Relaxed structures from a DFT study of the reaction SiH2I2* → SiHI2* + H* on Si-terminated tetragonal MoSi2(112) precovered with 3.6 (Cp) per nm²

They can include metastable forms and reference structures, such as a clean host or a free molecule. Learned potentials proposed many of the starting structures, and made any amorphous part.

A slab (C30H30Mo32Si80), relaxed in rev-vdW-DF2 with the first 64 atoms held:
172
Lattice="12.8556 0 0 -0.0108 12.8556 0 0 0 27.5" pbc="T T F"
Si 0.033 0.033 6
Si 6.461 0.033 6
Si 3.244 3.247 6
Si 9.672 3.247 6
Si 0.028 6.461 6
Si 6.456 6.461 6
Si 3.239 9.675 6
Si 9.667 9.675 6
Si 4.03 0.817 6.673
Si 10.458 0.817 6.673
Si 0.814 4.031 6.673
Si 7.242 4.031 6.673
Si 4.025 7.245 6.673
Si 10.453 7.245 6.673
Si 0.808 10.459 6.673
Si 7.236 10.459 6.673
Mo 1.63 1.631 7.321
Mo 8.058 1.631 7.321
Mo 4.841 4.845 7.321
Mo 11.269 4.845 7.321
Mo 1.624 8.059 7.321
Mo 8.052 8.059 7.321
Mo 4.836 11.273 7.321
Mo 11.263 11.273 7.321
Si 5.657 2.445 7.968
Si 12.085 2.445 7.968
Si 2.44 5.659 7.968
Si 8.868 5.659 7.968
Si 5.652 8.873 7.968
Si 12.079 8.873 7.968
Si 2.435 12.087 7.968
Si 8.863 12.087 7.968
Si 0.015 0.015 8.641
Si 6.443 0.015 8.641
Si 3.226 3.229 8.641
Si 9.654 3.229 8.641
Si 0.01 6.443 8.641
Si 6.438 6.443 8.641
Si 3.221 9.657 8.641
Si 9.649 9.657 8.641
Mo 4.042 0.829 9.289
Mo 10.47 0.829 9.289
Mo 0.826 4.043 9.289
Mo 7.253 4.043 9.289
Mo 4.037 7.257 9.289
Mo 10.465 7.257 9.289
Mo 0.82 10.471 9.289
Mo 7.248 10.471 9.289
Si 1.642 1.643 9.937
Si 8.069 1.643 9.937
Si 4.853 4.857 9.937
Si 11.281 4.857 9.937
Si 1.636 8.071 9.937
Si 8.064 8.071 9.937
Si 4.847 11.285 9.937
Si 11.275 11.285 9.937
Si 5.639 2.427 10.609
Si 12.066 2.427 10.609
Si 2.422 5.641 10.609
Si 8.85 5.641 10.609
Si 5.633 8.855 10.609
Si 12.061 8.855 10.609
Si 2.417 12.069 10.609
Si 8.845 12.069 10.609
Mo 0.007 0.023 11.25
Mo 3.226 3.23 11.24
Mo 9.662 3.228 11.248
Mo 0.014 6.444 11.237
Mo 6.45 0.011 11.262
Mo 6.437 6.441 11.265
Mo 3.219 9.65 11.259
Mo 9.652 9.661 11.269
Si 10.451 0.813 11.841
Si 0.811 4.023 11.835
Si 4.029 0.809 11.86
Si 7.24 4.025 11.863
Si 4.02 7.246 11.865
Si 10.446 7.251 11.871
Si 0.803 10.448 11.885
Si 7.234 10.454 11.87
Si 1.646 1.621 12.74
Si 4.849 4.845 12.745
Si 11.272 4.855 12.72
Si 1.641 8.061 12.746
Si 8.05 1.642 12.765
Si 8.056 8.059 12.775
Si 4.839 11.27 12.769
Si 11.265 11.258 12.75
Mo 5.627 2.423 13.127
Mo 2.408 5.612 13.139
Mo 8.842 5.625 13.133
Mo 5.625 8.843 13.139
Mo 2.411 12.062 13.105
Mo 12.044 2.413 13.182
Mo 12.06 8.838 13.155
Mo 8.826 12.054 13.179
Si 0.063 -0.001 13.823
Si 3.276 3.225 13.82
Si 9.643 3.269 13.841
Si 0.067 6.481 13.814
Si 6.432 0.037 13.859
Si 6.475 6.457 13.866
Si 9.699 9.636 13.885
Si 3.246 9.694 13.855
Si 10.402 0.782 14.298
Si 0.801 3.997 14.295
Si 3.948 0.808 14.465
Si 7.202 4.003 14.462
Si 10.58 6.971 14.476
Si 4.052 7.13 14.45
Si 0.785 10.416 14.533
Si 7.245 10.36 14.475
H 7.659 1.589 16.239
H 10.76 4.413 16.282
H 2.679 7.607 16.314
H 1.573 11.824 16.265
H 2.494 0.81 16.383
C 3.601 0.823 16.395
C 7.117 3.792 16.395
C 10.808 6.695 16.407
C 3.676 7.129 16.366
C 7.236 10.402 16.433
C 0.969 10.914 16.432
H 6.026 3.704 16.533
H 2.973 4.976 16.574
C 11.316 5.304 16.561
H 6.157 10.434 16.647
C 7.874 2.551 16.699
H 7.654 8.173 16.666
H 4.025 11.461 16.699
H 11.78 11.89 16.733
H 9.8 6.875 16.811
C 3.628 5.761 16.947
C 11.904 7.538 16.932
C 7.971 9.192 16.885
H 7.728 12.572 16.88
H 3.888 3.002 16.976
H 11.876 8.624 16.965
C 8.011 11.53 16.988
C 4.229 12.484 17.007
C 12.573 5.35 17.094
H 4.937 8.887 17.074
C 12.559 11.248 17.143
C 4.164 1.964 17.152
C 7.752 4.823 17.245
C 4.656 7.847 17.213
H 2.672 9.598 17.194
H 0.342 4.487 17.333
H 7.421 5.859 17.289
C 0.088 6.734 17.311
C 1.68 10.005 17.367
C 8.851 2.842 17.607
C 9.079 9.592 17.578
C 9.099 11.04 17.645
H 1.038 7.069 17.721
C 5.104 0.045 17.976
H 9.586 2.141 18.007
C 8.76 4.247 17.961
C 4.501 5.695 17.991
H 9.831 8.94 18.018
C 5.053 1.492 18.069
H 9.861 11.636 18.145
C 5.144 6.99 18.152
C 12.559 10.618 18.351
C 0.931 9.854 18.493
H 4.697 4.822 18.613
H 5.732 12.26 18.584
H 9.416 4.753 18.669
H 5.653 2.091 18.754
H 5.897 7.225 18.904
H 11.773 10.665 19.104
H 1.201 9.264 19.369
